Simulation summary

* orthorhombic AuPAsI (space group #25): HSEsol computed band gap 0.00 eV